At the LDA level, polar orthorhombic HfO₂ (space group 29) with a cation-site Ti fraction of 6.25% (film orientation (001), -3% biaxial strain, single quasi-random Hf₃₀Ti₂O₆₄ supercell, lowest unconstrained path located for switching 32 formula units) (remark: not checked against measurements; the path passes a structure below both polar states) shows a ferroelectric switching energy barrier of 28.4 meV per formula unit.
At the r2SCAN+rVV10 level, polar orthorhombic (Pca21) Hf0.5Zr0.5O2 with Al on 12.5% of the cation sites, Ge on 6.25% of the cation sites and compensating vacancies on 3.12% of the O sites (stress-free, one quasi-random Hf13Zr13Al4Ge2O62 cell, uniform polarization reversal with the polar and spacer layers swapping roles) (remark: not checked against measurements; the polar phase is strongly distorted; the band's highest image may be no saddle; another path to the same state is lower) shows a ferroelectric switching energy barrier of 27.5 meV per formula unit.
According to PBEsol, magnesium- and tantalum-codoped wurtzite AlN, with 25% and 12.5% of cation sites occupied, respectively ((0001) film, +3% biaxial strain, Al₃₀Mg₁₂Ta₆N₄₈ SQS cell, homogeneous polarization switching via the h-BN-like structure) (remark: not checked against measurements) has a ferroelectric switching energy barrier of 29.1 meV per formula unit, an energy of the switched state referenced to the as-built state, dopants staying on the same sites of -1.5 meV per formula unit and a P_s = ΔP/2 along the c axis of 97.9 μC/cm2.
According to r²SCAN, polar orthorhombic (Pca21) ZrO2 with uncompensated vacancies on 6.25% of the O sites (stress-free, Zr32O60 cell, uniform polarization reversal with oxygen crossing the cation planes, through Pbcm) (remark: not checked against measurements) has a ferroelectric switching energy barrier of 102.6 meV per formula unit, an energy of the switched state referenced to the as-built state, dopants staying on the same sites of 3.0 meV per formula unit and a P_s = ΔP/2 along the c axis of 64.3 μC/cm2.
At the HSE06 on r2SCAN+rVV10 geometries level, ZrO₂:(Ga,Nb) in the polar Pca2₁ phase, on 3.12% and 3.12% of cation sites respectively (stress-free, one SQS (Zr₃₀GaNbO₆₄), homogeneous switching, polar layers become spacers and spacers become polar) (remark: not checked against measurements; the band's highest image may be no saddle; may be too low, as this method's own top may lie elsewhere; another path to the same state is lower) shows a ferroelectric switching energy barrier of 23.7 meV per formula unit.
According to LDA, zinc- and hafnium-codoped wurtzite GaN, with 8.33% and 8.33% of cation sites occupied, respectively (fully relaxed, one Ga₄₀Zn₄Hf₄N₄₈ SQS, uniform switching through the layered hexagonal (P6_3/mmc) structure) (remark: not checked against measurements) has a ferroelectric switching energy barrier of 358.3 meV per formula unit, an energy of the switched state referenced to the as-built state, dopants staying on the same sites of 0.4 meV per formula unit and a P_s = ΔP/2 along the c axis of 129.9 μC/cm2.
According to r²SCAN, polar orthorhombic (Pca21) ZrO2 with Ca on 3.12% of the cation sites and compensating vacancies on 1.56% of the O sites ((001) film at +1% biaxial strain, one quasi-random Zr31CaO63 cell, lowest unconstrained path found for polarization reversal in 32 formula units) (remark: not checked against measurements) has a ferroelectric switching energy barrier of 18.3 meV per formula unit.
According to r²SCAN, In-substituted wurtzite Al₀.₈₃Sc₀.₁₇N (2.08% cation-site substitution) (no applied stress, one quasirandom Al₃₉Sc₈InN₄₈ supercell, lowest-energy route found for polarity inversion of 48 f.u., path unconstrained) (remark: not checked against measurements) has a ferroelectric switching energy barrier of 78.6 meV per formula unit.
At the r2SCAN+rVV10 level, ZrO₂:(Ca,Ta) in the polar Pca2₁ phase, on 3.12% and 6.25% of cation sites respectively (stress-free, one SQS (Zr₂₉Ta₂CaO₆₄), homogeneous switching, polar layers become spacers and spacers become polar) (remark: not checked against measurements; the band's highest image may be no saddle; another path to the same state is lower) shows a ferroelectric switching energy barrier of 99.0 meV per formula unit.
According to HSE06 on r2SCAN+rVV10 geometries, polar orthorhombic (Pca21) HfO2 with Te on 6.25% of the cation sites (stress-free, one quasi-random Hf30Te2O64 cell, uniform polarization reversal through the tetragonal structure) (remark: not checked against measurements; the tetragonal structure is distorted) has a ferroelectric switching energy barrier of 94.7 meV per formula unit.
At the r2SCAN+rVV10 level, polar Pca2₁ orthorhombic HfO₂ ((111) film, ε_biax = -1%, homogeneous ferroelectric switching, oxygen-crossing path, Pbcm intermediate structure) (remark: not checked against measurements) shows a ferroelectric switching energy barrier of 162.6 meV per formula unit, a P_s = ΔP/2 along the c axis of 67.1 μC/cm2 and a P_s along the film normal of 39.6 μC/cm2.
According to r²SCAN, La-substituted wurtzite Al₀.₆₇Sc₀.₃₃N (16.7% cation-site substitution) ((0001) film, -1% biaxial strain, Al₂₄Sc₁₆La₈N₄₈ SQS cell, homogeneous polarization switching via the h-BN-like structure) (remark: not checked against measurements) has a ferroelectric switching energy barrier of 298.0 meV per formula unit, an energy of the switched state referenced to the as-built state, dopants staying on the same sites of 1.2 meV per formula unit and a P_s = ΔP/2 along the c axis of 101.2 μC/cm2.
At the PBEsol level, Ca-doped polar orthorhombic (Pca2_1) ZrO₂ with Ca on 3.12% of cation sites, compensating vacancies on 1.56% and uncompensated vacancies on 1.56% of the O sites (stress-free, one Zr₃₁CaO₆₂ SQS, homogeneous ferroelectric reversal along the tetragonal-mediated path) (remark: not checked against measurements) shows a ferroelectric switching energy barrier of 37.2 meV per formula unit, an energy of the switched state referenced to the as-built state, dopants staying on the same sites of 19.9 meV per formula unit and a P_s = ΔP/2 along the c axis of 49.5 μC/cm2.
According to HSE06 on r2SCAN+rVV10 geometries, Pca2₁ ZrO₂ with 6.25% Er on cation sites, compensated by vacancies on 1.56% of O sites (stress-free, one Zr₃₀Er₂O₆₃ SQS, homogeneous ferroelectric reversal along the tetragonal-mediated path) (remark: not checked against measurements) has a ferroelectric switching energy barrier of 30.6 meV per formula unit.
At the r²SCAN level, GaN (wurtzite), Si content 18.8% of cation sites, compensating cation vacancies 6.25% of cation sites (no applied stress, one quasirandom Ga₃₆Si₉N₄₈ supercell, lowest-energy route found for polarity inversion of 48 f.u., path unconstrained) (remark: not checked against measurements) shows a ferroelectric switching energy barrier of 89.9 meV per formula unit.
At the r2SCAN+rVV10 level, polar orthorhombic (Pca21) ZrO2 with Sn on 25% of the cation sites (stress-free, one quasi-random Zr24Sn8O64 cell, uniform polarization reversal through the tetragonal structure) (remark: not checked against measurements) shows a ferroelectric switching energy barrier of 35.7 meV per formula unit, an energy of the switched state referenced to the as-built state, dopants staying on the same sites of -2.2 meV per formula unit and a P_s = ΔP/2 along the c axis of 37.8 μC/cm2.
According to PBEsol, Pca2₁ HfO₂ with 6.25% Al on cation sites, compensated by vacancies on 1.56% of O sites ((001) film, -1% biaxial strain, Hf₃₀Al₂O₆₃ SQS cell, homogeneous polarization switching with polar and spacer layers interchanged) (remark: not checked against measurements) has a ferroelectric switching energy barrier of 59.1 meV per formula unit, an energy of the switched state referenced to the as-built state, dopants staying on the same sites of 26.8 meV per formula unit and a P_s = ΔP/2 along the c axis of 49.2 μC/cm2.
At the r²SCAN level, polar orthorhombic (Pca21) Hf0.5Zr0.5O2 with B on 12.5% of the cation sites and compensating vacancies on 3.12% of the O sites (stress-free, one quasi-random Hf14Zr14B4O62 cell, lowest unconstrained path found for polarization reversal in 32 formula units) (remark: not checked against measurements) shows a ferroelectric switching energy barrier of 62.9 meV per formula unit.
At the PBEsol level, Gd-substituted wurtzite AlN (8.33% cation-site substitution) (film orientation (0001), +2% biaxial strain, single quasi-random Al₄₄Gd₄N₄₈ supercell, lowest unconstrained path located for switching 48 formula units) (remark: not checked against measurements) shows a ferroelectric switching energy barrier of 65.2 meV per formula unit.
According to HSE06 on r2SCAN+rVV10 geometries, the polar o-phase of Hf₀.₅Zr₀.₅O₂ (space group Pca2_1) doped with W at 6.25% of cation sites and charge-balanced by vacancies on 3.12% of cation sites (zero stress, one Zr₁₅Hf₁₄W₂O₆₄ SQS supercell, coherent switching, oxygen moving across the cation planes, Pbcm pathway) (remark: not checked against measurements) has a ferroelectric switching energy barrier of 169.4 meV per formula unit.
According to PBEsol, Sc-substituted wurtzite AlN (33.3% cation-site substitution) ((0001) film, 0% biaxial strain, Al₃₂Sc₁₆N₄₈ SQS cell, homogeneous polarization switching via the h-BN-like structure) (remark: not checked against measurements) has a ferroelectric switching energy barrier of 185.4 meV per formula unit and an energy of the switched state referenced to the as-built state, dopants staying on the same sites of 1.3 meV per formula unit.
According to PBEsol, Be-doped wurtzite GaN with 12.5% cation substitution and compensating N vacancies on 4.17% of N sites (no applied stress, one quasirandom Ga₄₂Be₆N₄₆ supercell, lowest-energy route found for polarity inversion of 48 f.u., path unconstrained) (remark: not checked against measurements) has a ferroelectric switching energy barrier of 93.5 meV per formula unit.
At the PBEsol level, Pca2₁ HfO₂ with 12.5% Er on cation sites, compensated by vacancies on 3.12% of O sites (zero stress, one Hf₂₈Er₄O₆₂ SQS supercell, coherent switching, oxygen moving across the cation planes, Pbcm pathway) (remark: not checked against measurements) shows a ferroelectric switching energy barrier of 177.0 meV per formula unit, an energy of the switched state referenced to the as-built state, dopants staying on the same sites of 19.3 meV per formula unit and a P_s = ΔP/2 along the c axis of 69.7 μC/cm2.
According to r2SCAN+rVV10, HfO₂:(Gd,Ta) in the polar Pca2₁ phase, on 12.5% and 12.5% of cation sites respectively (stress-free, one Hf₂₄Gd₄Ta₄O₆₄ SQS, homogeneous ferroelectric reversal along the tetragonal-mediated path) (remark: not checked against measurements) has a ferroelectric switching energy barrier of 52.1 meV per formula unit, an energy of the switched state referenced to the as-built state, dopants staying on the same sites of -3.8 meV per formula unit and a P_s = ΔP/2 along the c axis of 53.1 μC/cm2.
According to r²SCAN, Pca2₁ ZrO₂ with 6.25% Al on cation sites, compensated by vacancies on 1.56% of O sites ((001) film, 0% biaxial strain, Zr₃₀Al₂O₆₃ SQS cell, homogeneous polarization switching via Pbcm with O crossing the cation planes) (remark: not checked against measurements) has a ferroelectric switching energy barrier of 146.6 meV per formula unit, an energy of the switched state referenced to the as-built state, dopants staying on the same sites of 15.3 meV per formula unit and a P_s = ΔP/2 along the c axis of 75.0 μC/cm2.
According to PBEsol, polar orthorhombic HfO₂ (space group 29) with a cation-site Te fraction of 12.5% (no applied stress, one quasirandom Hf₂₈Te₄O₆₄ supercell, lowest-energy route found for polarity inversion of 32 f.u., path unconstrained) (remark: not checked against measurements) has a ferroelectric switching energy barrier of 57.2 meV per formula unit.
At the HSE06 on r2SCAN+rVV10 geometries level, Pca21-phase HfO₂ with tin on 3.12% of its cation sites and charge-uncompensated vacancies on 1.56% of its O sites (no applied stress, one quasirandom Hf₃₁SnO₆₃ supercell, lowest-energy route found for polarity inversion of 32 f.u., path unconstrained) (remark: not checked against measurements; the path passes a structure below both polar states; the saddle is unconfirmed; a path that begins at a vacancy wasn't tried) shows a ferroelectric switching energy barrier of 69.7 meV per formula unit.
According to r²SCAN, Al₀.₆₇Sc₀.₃₃N (wurtzite), Si content 6.25% of cation sites, compensating cation vacancies 2.08% of cation sites (fully relaxed, one Al₂₈Sc₁₆Si₃N₄₈ SQS, uniform switching through the layered hexagonal (P6_3/mmc) structure) (remark: not checked against measurements) has a ferroelectric switching energy barrier of 123.4 meV per formula unit, an energy of the switched state referenced to the as-built state, dopants staying on the same sites of -3.0 meV per formula unit and a P_s = ΔP/2 along the c axis of 112.7 μC/cm2.
At the r²SCAN level, orthorhombic Pca2_1 ZrO₂:Ce with Ce on 6.25% of cation sites and the dopants put into adjacent cation planes in turn, the planes normal to the polar phase's c axis (Zr₃₀Ce₂O₆₄ cell at zero stress, coherent polarization reversal along the Pbcm pathway, O ions moving across the cation planes) (remark: not checked against measurements) shows a ferroelectric switching energy barrier of 140.0 meV per formula unit, an energy of the switched state referenced to the as-built state, dopants staying on the same sites of 0.0 meV per formula unit and a P_s = ΔP/2 along the c axis of 69.8 μC/cm2.
At the r²SCAN level, calcium- and tantalum-codoped wurtzite AlN, with 25% and 12.5% of cation sites occupied, respectively (no applied stress, one quasirandom Al₃₀Ca₁₂Ta₆N₄₈ supercell, lowest-energy route found for polarity inversion of 48 f.u., path unconstrained) (remark: not checked against measurements) shows a ferroelectric switching energy barrier of 49.3 meV per formula unit.
At the PBEsol level, calcium- and silicon-codoped wurtzite AlN, with 8.33% and 8.33% of cation sites occupied, respectively (film orientation (0001), +3% biaxial strain, single quasi-random Al₄₀Ca₄Si₄N₄₈ supercell, lowest unconstrained path located for switching 48 formula units) (remark: not checked against measurements) shows a ferroelectric switching energy barrier of 65.3 meV per formula unit.
According to HSE06 on r2SCAN+rVV10 geometries, polar orthorhombic (Pca21) Hf0.5Zr0.5O2 with Ce on 9.38% of the cation sites (stress-free, one quasi-random Zr15Hf14Ce3O64 cell, uniform polarization reversal through the tetragonal structure) (remark: not checked against measurements) has a ferroelectric switching energy barrier of 41.8 meV per formula unit.